DFT results

DFT-r2SCAN run on tetragonal Mg1 P4 Si2 Zn1 [I-4] finished: crystallographic density D_x = 2.822 g/cc, average nearest-neighbour interatomic distance = 2.299 Å, unit-cell parameter a = 5.520 Å, lattice constant c = 10.42 Å, Mg–neighbour distance averaged over the 4 closest atoms = 2.495 Å, Zn–neighbour distance averaged over the 4 closest atoms = 2.401 Å
r²SCAN+D3(BJ) run on GaTeCl [P21/m] finished: crystallographic density D_x = 4.298 g/cc, average nearest-neighbour interatomic distance = 2.320 Å, unit-cell parameter a = 5.682 Å, unit-cell parameter b = 4.095 Å, lattice constant c = 7.730 Å, conventional-cell β = 90.44 deg [experiment: GaTeCl (phase not stated): density = 4.17 g/cm³]
DFT-r2SCAN run on cubic Al1 Cs1 H6 Na1 Rb1 [F-43m], under biaxial strain of -0.5% in the (001) plane finished: crystallographic density D_x = 3.044 g/cc, average nearest-neighbour interatomic distance = 2.088 Å, minimum first-shell distance around Al = 1.784 Å, maximum first-shell bond length around aluminum = 1.785 Å, (001) out-of-plane strain = 0.441 %
rVV10 run on monoclinic lanthanum yttrium chloride La5YCl6 [Cm] finished: crystallographic density D_x = 4.351 g/cc, average nearest-neighbour interatomic distance = 2.862 Å, unit-cell parameter a = 6.866 Å, unit-cell parameter b = 11.89 Å, lattice constant c = 9.592 Å, conventional-cell β = 103.8 deg
DFT-r2SCAN run on orthorhombic C1 Ge2 Si1 Sn4 [Amm2] finished: crystallographic density D_x = 5.460 g/cc, average nearest-neighbour interatomic distance = 2.335 Å, unit-cell parameter a = 4.124 Å, unit-cell parameter b = 8.252 Å, lattice constant c = 11.80 Å, Si–neighbour distance averaged over the 2 closest atoms = 2.508 Å
DFT-PBEsol run on orthorhombic MgTaAu2 intermetallic [Pmmm] finished: crystallographic density D_x = 14.56 g/cc, average nearest-neighbour interatomic distance = 2.860 Å, unit-cell parameter a = 2.945 Å, unit-cell parameter b = 2.973 Å, average distance from the Au site to its 12 nearest neighbors = 2.894 Å
DFT-r2SCAN run on CaB2HfO6 [R-3c] finished: crystallographic density D_x = 4.922 g/cc, average nearest-neighbour interatomic distance = 1.549 Å, unit-cell parameter a = 4.902 Å, lattice constant c = 32.71 Å, average distance from the Ca site to its 6 nearest neighbors = 2.408 Å
r²SCAN+D3(BJ) run on monoclinic zirconium molybdenum selenide ZrMo2Se8 [C2/m] finished: crystallographic density D_x = 5.430 g/cc, average nearest-neighbour interatomic distance = 2.439 Å, unit-cell parameter a = 11.03 Å, unit-cell parameter b = 7.653 Å, lattice constant c = 6.751 Å, conventional-cell β = 100.9 deg
DFT-r2SCAN run on La2MnCo3Ge4 [C222] finished: crystallographic density D_x = 7.390 g/cc, average nearest-neighbour interatomic distance = 2.535 Å, unit-cell parameter a = 5.927 Å, unit-cell parameter b = 10.23 Å, lattice constant c = 5.931 Å, Mn–neighbour distance averaged over the 4 closest atoms = 2.493 Å
DFT-r2SCAN run on Heusler TiRu2Al [Fm-3m] finished: crystallographic density D_x = 8.297 g/cc, average nearest-neighbour interatomic distance = 2.621 Å, unit-cell parameter a = 6.053 Å, average distance from the Ru site to its 12 nearest neighbors = 2.756 Å
DFT-r2SCAN run on CdAgCl3 [P-31m] finished: crystallographic density D_x = 4.355 g/cc, average nearest-neighbour interatomic distance = 2.532 Å, unit-cell parameter a = 6.875 Å, lattice constant c = 6.086 Å, average distance from the Cd site to its 6 nearest neighbors = 2.646 Å
r²SCAN+rVV10 run on triclinic Br3 I1 O2 W2 [P1] finished: crystallographic density D_x = 7.100 g/cc, average nearest-neighbour interatomic distance = 2.266 Å, unit-cell parameter a = 3.795 Å, unit-cell parameter b = 6.890 Å, lattice constant c = 7.316 Å, average distance from the W site to its 2 nearest neighbors = 1.899 Å
DFT-r2SCAN run on orthorhombic W2IrAg intermetallic [Pmmm] finished: crystallographic density D_x = 17.98 g/cc, average nearest-neighbour interatomic distance = 2.680 Å, unit-cell parameter a = 2.742 Å, unit-cell parameter b = 4.110 Å, lattice constant c = 5.475 Å, average distance from the W site to its 12 nearest neighbors = 2.796 Å
DFT-r2SCAN run on orthorhombic ScZr4Sn intermetallic [Cmmm] finished: crystallographic density D_x = 6.379 g/cc, average nearest-neighbour interatomic distance = 3.081 Å, unit-cell parameter a = 4.396 Å, unit-cell parameter b = 14.50 Å, lattice constant c = 4.318 Å, average distance from the Sn site to its 12 nearest neighbors = 3.221 Å
DFT-r2SCAN run on Al5PAs2Sb2 [Imm2] finished: crystallographic density D_x = 3.745 g/cc, average nearest-neighbour interatomic distance = 2.471 Å, unit-cell parameter a = 4.125 Å, unit-cell parameter b = 20.60 Å, lattice constant c = 5.838 Å, average distance from the Al site to its 4 nearest neighbors = 2.529 Å
DFT-r2SCAN run on Fe2Co3Si [P-3m1] finished: crystallographic density D_x = 7.848 g/cc, average nearest-neighbour interatomic distance = 2.428 Å, unit-cell parameter a = 3.978 Å, lattice constant c = 4.889 Å, average distance from the Si site to its 8 nearest neighbors = 2.438 Å
DFT-r2SCAN run on triclinic Al2 Ba1 Se6 Si1 [P1] finished: crystallographic density D_x = 4.286 g/cc, average nearest-neighbour interatomic distance = 2.433 Å, unit-cell parameter a = 6.463 Å, unit-cell parameter b = 6.570 Å, lattice constant c = 6.714 Å, Al–neighbour distance averaged over the 4 closest atoms = 2.392 Å
DFT-r2SCAN run on orthorhombic In1 K1 Se4 Ta1 Tl1 [I222] finished: crystallographic density D_x = 5.642 g/cc, average nearest-neighbour interatomic distance = 2.721 Å, unit-cell parameter a = 7.846 Å, unit-cell parameter b = 7.964 Å, lattice constant c = 8.055 Å, Tl–neighbour distance averaged over the 4 closest atoms = 3.260 Å
DFT-PBEsol run on monoclinic bismuth selenide Bi2Se3 [P2_1/m] finished: crystallographic density D_x = 7.121 g/cc, average nearest-neighbour interatomic distance = 2.865 Å, unit-cell parameter a = 7.219 Å, unit-cell parameter b = 4.111 Å, lattice constant c = 10.43 Å, conventional-cell β = 99.45 deg [experiment: Bi2Se3 (hexagonal, R-3m): density = 7.5 g/cm³ (298 K)]
DFT-HSE06 run on triclinic lutetium silver oxide Lu3AgO6 [P-1] finished: crystallographic density D_x = 9.410 g/cc, average nearest-neighbour interatomic distance = 2.084 Å, unit-cell parameter a = 3.471 Å, unit-cell parameter b = 5.453 Å, lattice constant c = 6.962 Å, average distance from the Ag site to its 4 nearest neighbors = 1.986 Å
DFT-r2SCAN run on orthorhombic Ga1 In1 P1 Sb1 [Pmm2] finished: crystallographic density D_x = 5.165 g/cc, average nearest-neighbour interatomic distance = 2.568 Å, unit-cell parameter a = 4.226 Å, unit-cell parameter b = 4.251 Å, lattice constant c = 12.07 Å, average distance from the P site to its 4 nearest neighbors = 2.487 Å
DFT-r2SCAN run on rhombohedral indium aluminum antimonide InAl4Sb5 [R3m] finished: crystallographic density D_x = 4.520 g/cc, average nearest-neighbour interatomic distance = 2.685 Å, unit-cell parameter a = 4.420 Å, lattice constant c = 54.18 Å, average distance from the Sb site to its 4 nearest neighbors = 2.708 Å
DFT-PBEsol run on Sr2Cu [Fm-3m] finished: crystallographic density D_x = 3.773 g/cc, average nearest-neighbour interatomic distance = 3.244 Å, unit-cell parameter a = 7.491 Å, average distance from the Cu site to its 8 nearest neighbors = 3.244 Å
DFT-r2SCAN run on orthorhombic V5Cu intermetallic [Cmmm] finished: crystallographic density D_x = 6.796 g/cc, average nearest-neighbour interatomic distance = 2.494 Å, unit-cell parameter a = 4.279 Å, unit-cell parameter b = 12.03 Å, lattice constant c = 3.021 Å, average distance from the Cu site to its 14 nearest neighbors = 2.746 Å
r²SCAN+D3(BJ) run on trigonal S2 Se4 Ti3 [P-3m1] finished: crystallographic density D_x = 4.634 g/cc, average nearest-neighbour interatomic distance = 2.502 Å, unit-cell parameter a = 3.486 Å, lattice constant c = 17.82 Å, average distance from the Ti site to its 6 nearest neighbors = 2.502 Å
DFT-r2SCAN run on trigonal Au2 Ge1 S1 Te2 [P3m1] finished: crystallographic density D_x = 9.334 g/cc, average nearest-neighbour interatomic distance = 2.785 Å, unit-cell parameter a = 3.998 Å, lattice constant c = 9.687 Å, average distance from the Au site to its 6 nearest neighbors = 2.829 Å
r²SCAN+D3(BJ) run on monoclinic F1 Se2 [C2/m] finished: crystallographic density D_x = 5.200 g/cc, average nearest-neighbour interatomic distance = 2.381 Å, unit-cell parameter a = 10.88 Å, unit-cell parameter b = 3.404 Å, conventional-cell β = 128.7 deg, average distance from the F site to its 2 nearest neighbors = 2.378 Å
DFT-r2SCAN run on cubic NiLi intermetallic [Pm-3m] finished: crystallographic density D_x = 5.061 g/cc, average nearest-neighbour interatomic distance = 2.409 Å, unit-cell parameter a = 2.782 Å, average distance from the Ni site to its 8 nearest neighbors = 2.409 Å
DFT-r2SCAN run on rhombohedral gallium aluminum antimonide Ga2Al3Sb5 [R3m] finished: crystallographic density D_x = 4.712 g/cc, average nearest-neighbour interatomic distance = 2.664 Å, unit-cell parameter a = 4.358 Å, lattice constant c = 53.30 Å, average distance from the Sb site to its 4 nearest neighbors = 2.668 Å
DFT-r2SCAN run on Mg2Nb2O7 [C2/m] finished: crystallographic density D_x = 3.876 g/cc, average nearest-neighbour interatomic distance = 1.887 Å, unit-cell parameter a = 6.596 Å, unit-cell parameter b = 8.725 Å, lattice constant c = 5.274 Å, conventional-cell β = 102.1 deg
DFT-r2SCAN run on tetragonal PtCuGa2 intermetallic [I-4m2] finished: crystallographic density D_x = 11.79 g/cc, average nearest-neighbour interatomic distance = 2.670 Å, unit-cell parameter a = 3.776 Å, lattice constant c = 7.860 Å, average distance from the Pt site to its 12 nearest neighbors = 2.707 Å
r²SCAN+D3(BJ) run on trigonal S7 Se1 Ta2 W2 [P3m1] finished: crystallographic density D_x = 7.515 g/cc, average nearest-neighbour interatomic distance = 2.445 Å, unit-cell parameter a = 3.261 Å, lattice constant c = 24.79 Å, average distance from the W site to its 6 nearest neighbors = 2.449 Å